{"formula": "Mg2CdO3", "sg": "P-3m1", "xc": "MPB, on r2SCAN with the gap of HSE06", "minimum wavelength for anomalous GVD in a waveguide [nm]": 721}
{"formula": "ordered Sr0.75Ca0.25O", "sg": "No. 221", "xc": "MPB, on r2SCAN with the gap of HSE06", "minimum wavelength for anomalous GVD in a waveguide [nm]": 671}
{"formula": "Mg4Te3Se", "sg": "P-4m2", "xc": "MPB, on r2SCAN+rVV10 with the gap of HSE06", "minimum wavelength for anomalous GVD in a waveguide [nm]": 793}
{"formula": "Ca4TiSn3Si4O20", "sg": "No. 2", "xc": "MPB, on r2SCAN with the gap of HSE06", "minimum wavelength for anomalous GVD in a waveguide [nm]": 633}
{"formula": "BaCu2SnS4", "sg": "No. 152", "xc": "MPB, on r2SCAN+rVV10 with the gap of HSE06", "minimum wavelength for anomalous GVD in a waveguide [nm]": 1071}
{"formula": "Sr2La2O5", "sg": "No. 64", "xc": "MPB, on r2SCAN with the gap of HSE06", "minimum wavelength for anomalous GVD in a waveguide [nm]": 595}
{"formula": "AgTaO3", "sg": "Pm-3m", "xc": "MPB, on r2SCAN with the gap of HSE06", "minimum wavelength for anomalous GVD in a waveguide [nm]": 658}
{"formula": "Li2CN2", "sg": "No. 139", "xc": "MPB, on r2SCAN with the gap of HSE06", "minimum wavelength for anomalous GVD in a waveguide [nm]": 700}
{"formula": "defect chalcopyrite ZnGa2Te4", "sg": "No. 82", "xc": "MPB, on r2SCAN+rVV10 with the gap of HSE06", "minimum wavelength for anomalous GVD in a waveguide [nm]": 820}
{"formula": "Sr2Ta2O7", "sg": "Cmcm", "xc": "MPB, on r2SCAN with the gap of HSE06", "minimum wavelength for anomalous GVD in a waveguide [nm]": 623}
{"formula": "Mg3MoN4", "sg": "No. 31", "xc": "MPB, on r2SCAN with the gap of HSE06", "minimum wavelength for anomalous GVD in a waveguide [nm]": 664}
{"formula": "TiSn2O6", "sg": "No. 136", "xc": "MPB, on r2SCAN with the gap of HSE06", "minimum wavelength for anomalous GVD in a waveguide [nm]": 623}
{"formula": "Ti3GeO8", "sg": "No. 10", "xc": "MPB, on r2SCAN with the gap of HSE06", "minimum wavelength for anomalous GVD in a waveguide [nm]": 635}
{"formula": "NaGaW2O8", "sg": "No. 15", "xc": "MPB, on r2SCAN with the gap of HSE06", "minimum wavelength for anomalous GVD in a waveguide [nm]": 651}
{"formula": "AlSe", "sg": "No. 160", "xc": "MPB, on r2SCAN with the gap of HSE06", "remark": "the shortest wavelength that was tried", "minimum wavelength for anomalous GVD in a waveguide [nm]": 809}
{"formula": "Ruddlesden-Popper Sr2TiO4", "sg": "I4/mmm", "case": "gap: own", "xc": "MPB, on r2SCAN", "minimum wavelength for anomalous GVD in a waveguide [nm]": 802}
{"formula": "K2BaSnTe4", "sg": "No. 121", "xc": "MPB, on r2SCAN with the gap of HSE06", "minimum wavelength for anomalous GVD in a waveguide [nm]": 976}
{"formula": "ordered K1.5Na0.5WO4", "sg": "No. 15", "xc": "MPB, on r2SCAN with the gap of HSE06", "minimum wavelength for anomalous GVD in a waveguide [nm]": 712}
{"formula": "ordered ZnSe0.25S0.75", "sg": "No. 215", "xc": "MPB, on r2SCAN+rVV10 with the gap of HSE06", "minimum wavelength for anomalous GVD in a waveguide [nm]": 675}
{"formula": "Ca2HfO4", "sg": "No. 55", "xc": "MPB, on r2SCAN with the gap of HSE06", "minimum wavelength for anomalous GVD in a waveguide [nm]": 576}
{"formula": "YBi3O6", "sg": "No. 148", "xc": "MPB, on r2SCAN with the gap of HSE06", "minimum wavelength for anomalous GVD in a waveguide [nm]": 732}
{"formula": "chalcopyrite LiGaTe2", "case": "gap: own", "xc": "MPB, on r2SCAN+rVV10", "minimum wavelength for anomalous GVD in a waveguide [nm]": 927}
{"formula": "SrGeTeO6", "sg": "No. 149", "case": "gap: own", "xc": "MPB, on PBEsol", "minimum wavelength for anomalous GVD in a waveguide [nm]": 743}
{"formula": "Ba3MgTaNbO9", "sg": "No. 156", "xc": "MPB, on r2SCAN with the gap of HSE06", "minimum wavelength for anomalous GVD in a waveguide [nm]": 608}
{"formula": "Sr2LaTa3O11", "sg": "Immm", "xc": "MPB, on r2SCAN with the gap of HSE06", "minimum wavelength for anomalous GVD in a waveguide [nm]": 621}
{"formula": "NaGaTe2", "sg": "No. 140", "xc": "MPB, on r2SCAN+rVV10 with the gap of HSE06", "remark": "the shortest wavelength that was tried", "minimum wavelength for anomalous GVD in a waveguide [nm]": 1595}
{"formula": "byströmite (MgSb2O6)", "xc": "MPB, on r2SCAN with the gap of HSE06", "minimum wavelength for anomalous GVD in a waveguide [nm]": 600}
{"formula": "Al4SiC4", "sg": "No. 62", "xc": "MPB, on r2SCAN with the gap of HSE06", "remark": "the shortest wavelength that was tried", "minimum wavelength for anomalous GVD in a waveguide [nm]": 676}
{"formula": "CdInAsS", "sg": "R3m", "xc": "MPB, on r2SCAN with the gap of HSE06", "minimum wavelength for anomalous GVD in a waveguide [nm]": 1795}
{"formula": "La3SbO3", "sg": "C2/m", "xc": "MPB, on r2SCAN with the gap of HSE06", "minimum wavelength for anomalous GVD in a waveguide [nm]": 1345}
{"formula": "TlWSbO6", "sg": "Ima2", "xc": "MPB, on r2SCAN+rVV10 with the gap of HSE06", "minimum wavelength for anomalous GVD in a waveguide [nm]": 700}
{"formula": "BZT (Ba3ZnTa2O9)", "xc": "MPB, on r2SCAN with the gap of HSE06", "minimum wavelength for anomalous GVD in a waveguide [nm]": 577}